DFT results

CF$_{2}$ adsorbed on the clean, buckled-dimer Ge(100)-p(2×2) surface, coverage 0.78 per nm², intact by r2SCAN+rVV10 → shortest bond from adsorbate C to surface Ge 2.03 Å, largest change in C-F bond length on adsorption 0.046 Å